Task: estimate the r2SCAN meta-GGA result for Cd on Ga's site next to O on P's site in zinc-blende GaP (space group F-43m) (charge 0, C3v symmetry, local vibrational mode: the only one, in a phonon gap) (remark: its lab check passed, but had no case like this).
Answer: harmonic wavenumber 291 1/cm, harmonic vibrational frequency (64-site supercell, single k-point) 289 1/cm and harmonic vibrational frequency with ¹⁸O substituted for ¹⁶O at the defect O atom 278 1/cm

Task: estimate the HSE06 at r2SCAN's lattice result for the hydrogen interstitial (H_i) in sphalerite zinc telluride (charge -1, C2v symmetry, local vibrational mode: the 2nd highest of 4).
Answer: harmonic vibrational frequency (64-site supercell, single k-point) 1043 1/cm

Q: What does DFT (PBEsol) give for the band of the bend of OH bonded to Si (mixed with the Si-O stretch of OH bonded to Si; 2 modes per cell) at the reacting site after the step O-MoCl4* + H2O → O-MoCl3(OH)* + HCl (earlier: MoCl5 binds at O-H and loses Cl as HCl) on low-cristobalite SiO2(101) (single-silanol coverage: 4.9 nm⁻²) (cell area 1.6 nm²) (remark: such values missed their lab check in r2SCAN+rVV10; the product may have lower forms)?
A: The intensity-weighted mean harmonic frequency is 1000 1/cm.

Q: What does rev-vdW-DF2 give for the band of the torsion of CH3 bonded to N (mixed with the skeletal bend at Hf bonded to five N; rock of CH3 bonded to N; one mode per cell) at the reacting site after the step N-H* + Hf(NMe2)4 → N-Hf(NMe2)3* + HNMe2 on saturated AlN(10-10) with one Al–NH2 bond per topmost Al and one N–H bond per topmost N (cell area 0.9 nm²) (remark: the product may have lower forms; less sure, as it couples to atoms that were held)?
A: The harmonic wavenumber is 301 1/cm.

Q: What does r2SCAN+rVV10 give for the band of the Si-N stretch of NH2 bonded to Si (2 modes per cell) at the reacting site before the step N-H* + SiMe3Cl → N-SiMe2Cl* + CH4 on (0001) face of beta-Si3N4 carrying 6.0 NH2 sites and 6.0 NH sites per nm² (cell area 1.5 nm²) (remark: such values missed their lab check in r2SCAN+rVV10)?
A: The intensity-weighted mean harmonic frequency is 837 1/cm and the harmonic vibrational frequency upon H-to-D isotopic substitution is 795 1/cm.

Task: estimate the PBEsol at r2SCAN's lattice result for the calcium–fluorine complex (Ca_Ga–F_i) in hexagonal gallium nitride (charge -1, C1 symmetry, local vibrational mode: the 2nd highest of 9, mostly of atoms other than the defect's F) (remark: may lie within the host's longitudinal optical band).
Answer: harmonic wavenumber 759 1/cm

Task: estimate the r2SCAN+rVV10 result for the band of the C-C stretch of CH3 bonded to C (mixed with the N-C stretch of CH2 bonded to C and N; the lower in wavenumber of 2 such; 2 modes per cell) at the reacting site after the step N-H* + Hf(NEtMe)4 → N-Hf(NEtMe)3* + HNEtMe on Si(100)-(2×1) with 0.5 ML NH2 and 0.5 ML H (one of each on every dimer, NH2 all on one side of the row) (cell area 1.2 nm²) (remark: the product may have lower forms).
Answer: intensity-weighted mean harmonic frequency 883 1/cm and harmonic vibrational frequency upon H-to-D isotopic substitution 732 1/cm

Task: estimate the DFT (PBEsol) result for the band of the bend of CH bonded to two C and Ru (the 3rd highest in wavenumber of 7 such; 2 modes per cell) at the reacting site after the step RuCp2 → Ru(C5H5)* + C5H5* on Ru(0001) with hcp-site O at one-quarter-monolayer coverage in a (2×2) arrangement (cell area 1.0 nm²) (remark: such values missed their lab check in r2SCAN+rVV10; the product may have lower forms).
Answer: intensity-weighted mean harmonic frequency 1204 1/cm

Q: What does r2SCAN+rVV10 give for the band of the Si-C stretch of CH3 bonded to Si (mixed with the wag of SiH2 bonded to C and Si; one mode per cell) at the reacting site after the step SiH3CH3(g) → SiH2CH3* + H* (at the two atoms of one dimer (bare Si and bare Si)) on clean (001) surface of Si0.25Ge0.75, 2×1-reconstructed (cell area 2.5 nm²) (remark: the product may have lower forms)?
A: The harmonic wavenumber is 708 1/cm and the harmonic vibrational frequency upon H-to-D isotopic substitution is 630 1/cm.

Q: What does DFT (PBEsol) give for the band of the bend of NH bonded to N and two Rh (the higher in wavenumber of 2 such; one mode per cell) at the reacting site after the step N2H4 → NHNH2* + H* (N2H4 dissociates at a bond to H) on clean Rh(111) (cell area 1.0 nm²) (remark: such values missed their lab check in r2SCAN+rVV10; the product may have lower forms)?
A: The harmonic wavenumber is 1256 1/cm.

Q: What does rev-vdW-DF2 give for the band of the scissor of SiH2 bonded to N and O (one mode per cell) at the reacting site before the step O-H* + O-SiH2(NHtBu)* → (O)2SiH2* + tBuNH2 (earlier: SiH2(NHtBu)2 binds at O-H and loses NHtBu as tBuNH2) on amorphous InGaZnO4 surface with 6.9 OH groups per nm² (cell area 1.2 nm²) (remark: such values missed their lab check in r2SCAN+rVV10; one small patch, and a learned potential made the glass)?
A: The harmonic wavenumber is 921 1/cm.

Task: estimate the rev-vdW-DF2 result for the band of the skeletal bend at C bonded to three C and Ru (the lower in wavenumber of 2 such; 2 modes per cell) at the reacting site after the step Ru(dmbd)(CO)3 → Ru(dmbd)(CO)2* + CO* (dmbd = 2,3-dimethylbutadiene) on bare Al(111) (1.1 nm² cell) (remark: such values missed their lab check in r2SCAN+rVV10; the product may have lower forms).
Answer: intensity-weighted mean harmonic frequency 403 1/cm

Task: estimate the DFT (PBEsol) result for the band of the umbrella of CH3 bonded to Si (3 modes per cell) at the reacting site after the step O-H* + SiMe3(NMe2) → O-SiMe3* + HNMe2 on bixbyite Y2O3(111) hydroxylated to 3.1 bridging OH groups per nm² (cell area 1.9 nm²) (remark: such values missed their lab check in r2SCAN+rVV10; the product may have lower forms).
Answer: intensity-weighted mean harmonic frequency 1198 1/cm

Q: What does RPBE at r2SCAN's lattice give for the zirconium–hydrogen complex (Zr_Hf–H_i) in hafnium oxide (space group Pca2_1, orthorhombic) (charge +1, C1 symmetry, local vibrational mode: the 2nd highest of 3, a bend or wag of H across its bond to O)?
A: The harmonic wavenumber is 943 1/cm.

Task: estimate the HSE06 at r2SCAN's lattice result for N on O's site in rutile GeO2 (space group P42/mnm) (charge -1, C2v symmetry, local vibrational mode: the only one) (remark: its lab check passed, but had no case like this).
Answer: harmonic wavenumber 1004 1/cm

Task: estimate the r2SCAN meta-GGA result for N on S's site next to N on S's site in 2H-WS2 (space group P63/mmc) (2H polytype, at the measured lattice, charge 0, Cs symmetry, local vibrational mode: the 5th highest of 8, shared by the defect's N and N).
Answer: harmonic wavenumber 573 1/cm and harmonic vibrational wavenumber after double ¹⁴N → ¹⁵N substitution of the defect's two N atoms 555 1/cm

Task: estimate the rev-vdW-DF2 result for the band of the skeletal bend at CH bonded to two C and two Mo (mixed with the skeletal bend at C bonded to two C, Mo and N; the higher in wavenumber of 2 such; one mode per cell) at the reacting site after the step aniline → NHPh* + H* (aniline dissociates at a bond to H) on clean Mo(110) (cell area 1.1 nm²) (remark: such values missed their lab check in r2SCAN+rVV10; the product may have lower forms).
Answer: harmonic wavenumber 538 1/cm

Task: estimate the DFT (PBEsol) result for the band of the C-C stretch of CH bonded to two C and Ru (mixed with the bend of CH bonded to two C and Ru; the lower in wavenumber of 2 such; 2 modes per cell) at the reacting site after the step O-H* + Ru(EtCp)2 → O-Ru(EtCp)* + EtCpH on hydroxyl-terminated α-Al2O3(0001) (15.3 μ-OH/nm²) (cell area 1.4 nm²) (remark: such values missed their lab check in r2SCAN+rVV10; the product may have lower forms).
Answer: intensity-weighted mean harmonic frequency 1361 1/cm

Task: estimate the rev-vdW-DF2 result for the band of the Hf-N stretch of N bonded to two C and Hf (mixed with the rock of CH3 bonded to C; 2 modes per cell) at the reacting site after the step Si-H* + Hf(NEtMe)4 → Si-Hf(NEtMe)3* + HNEtMe on H-passivated Si0.5Ge0.5(100)-2×1 surface with one H atom per dimer atom (cell area 1.2 nm²) (remark: one random arrangement of the alloy; the product may have lower forms).
Answer: intensity-weighted mean harmonic frequency 570 1/cm

Task: estimate the DFT (PBEsol) result for the band of the twist of CH2 bonded to two C (mixed with the bend of CH bonded to two C and Ru; wag of CH2 bonded to C and Ir; the lower in wavenumber of 2 such; one mode per cell) at the reacting site after the step Ru(EtCp)2 → C14H17Ru* + H* (Ru(EtCp)2 dissociates at a C-H bond of an ethyl's CH3) on clean Ir(111) (cell area 1.0 nm²) (remark: such values missed their lab check in r2SCAN+rVV10; the product may have lower forms).
Answer: harmonic wavenumber 1044 1/cm

Q: What does HSE06 at r2SCAN's lattice give for B on C's site next to Mg on C's site in C (space group Fd-3m) (charge 0, Cs but nearly C3v symmetry, local vibrational mode: the 2nd highest of 2)?
A: The harmonic wavenumber is 1392 1/cm.

Task: estimate the r2SCAN+rVV10 result for a loss peak (mostly the N-H stretch of NH bonded to three Ti) in the infrared difference spectrum (after less before, reacting groups only, field normal to the surface, 20 cm-1 line width) of the step N-H* + MoO2Cl2 → N-MoO2Cl* + HCl on NH-terminated TiN(111), with NH occupying all the next-layer N sites (cell area 0.9 nm²) (remark: such values missed their lab check in r2SCAN+rVV10; an idealized termination; the product may have lower forms).
Answer: harmonic wavenumber 3495 1/cm

Task: estimate the HSE06 at r2SCAN's lattice result for a silicon-on-carbon antisite neighboring a vanadium-for-silicon substitution in 4H-silicon carbide (4H polytype, charge +3, Cs symmetry, local vibrational mode: the highest of 4, mainly a stretch of C-Si) (remark: may lie within the host's longitudinal optical band).
Answer: harmonic wavenumber 997 1/cm

Task: estimate the rev-vdW-DF2 result for the band of the antisymmetric Si-Cl stretch of Cl bonded to Si (mixed with the bend of GeH bonded to three Ge; 2 modes per cell) at the reacting site after the step SiH2Cl2(g) → SiHCl2* + H* (at the two atoms of one dimer (bare Ge and bare Ge)) on clean Ge(001)-2×1 (2.6 nm² cell) (remark: the product may have lower forms).
Answer: intensity-weighted mean harmonic frequency 528 1/cm